Calculated properties

cubic NbCoNiAl in F4̄3m, no. 216, at 1.5 GPa / r2SCAN (remark: without LO-TO splitting) / highest Γ-point phonon frequency: 314 1/cm
monoclinic ordered GaTe₀.₇₅Se₀.₂₅ in Pm, no. 6, +1.5% shear strain between [100] and [010] / HSE06+D3(BJ) (remark: without LO-TO splitting) / highest Γ-point phonon frequency: 301 1/cm
orthorhombic MgVO₃ in Cmcm, no. 63, -0.8% biaxial strain in the (100) plane / HISS (remark: without LO-TO splitting) / highest Γ-point phonon frequency: 1059 1/cm
tetragonal Al₂BP₂As in I4̄m2, no. 119, +2% uniaxial strain along [100] / PBEsol (remark: without LO-TO splitting) / highest Γ-point phonon frequency: 622 1/cm